Simulation summary

compound & system & functional & remark & result \\
\hline
vacant N site near the interface of Si$_3$N$_4$ on both polar faces of Al$_{0.25}$Ga$_{0.75}$N & 0.8 Å into the Al0.25Ga0.75N from interface 2, the N face, (000-1), of Al0.25Ga0.75N against Si3N4, at a site bonded to 3 Ga + 1 Si & r2SCAN meta-GGA & one site in one model; the same calculation in HSE06 missed its lab check & (+3/+1) charge transition level above the VBM of Al$_{0.25}$Ga$_{0.75}$N 0.13 eV; (+1/0) charge transition level above the VBM of Al$_{0.25}$Ga$_{0.75}$N 2.23 eV; (0/-1) charge transition level above the VBM of Al$_{0.25}$Ga$_{0.75}$N 2.45 eV \\
V_O defect in the interface region of Al$_2$O$_3$ on Al$_{0.25}$Ga$_{0.75}$N(0001) & 1.1 Å into the amorphous Al2O3 from interface 2, the N face, (000-1), of Al0.25Ga0.75N against Al2O3 & HSE06 hybrid DFT & one site in one model; a nearby site is lower; a lower state of another sort isn't counted; the defect moves or rebonds away from this site; a lower structure may be missing; this method missed its lab check & (+2/0) charge transition level above the VBM of Al$_{0.25}$Ga$_{0.75}$N 1.72 eV \\